formula & space group & method & remark & mixing enthalpy with respect to P-3m1 Sr3P2 and P-3m1 Sr3As2 [meV/atom] \\
\hline
Sr3AsP & #156 & N12 & doubtful: it includes the strain energy of another functional's geometry & 5.007 \\